Calculated properties

| crystal | case | method | remark | activation barrier relative to the adsorbed reactant [eV] | energy of the activated complex relative to the reactant in the gas phase [eV] |
|---|---|---|---|---|---|
| reaction AlH2(hfac)* → AlH(hfac)* + H* on Ru(0001) | hfac: hexafluoroacetylacetonate | rev-vdW-DF2 | this method missed its lab check | 0.00 | -3.79 |